Calculated properties

rhombohedral tricalcium silicate (R3m) (-1.2% biaxial strain in the (10-10) plane) was studied in hybrid DFT (HSE06), where its calculated bandgap equals 4.81 eV.